Simulation summary

Q: What does GGA-PBEsol give for monoclinic ordered Cd0.75Hg0.25Te0.5S0.5 (Cm, #8)?
A: The mixing enthalpy with respect to Cm Cd3HgTe4 and Cm Cd3HgS4 is 47.58 meV/atom.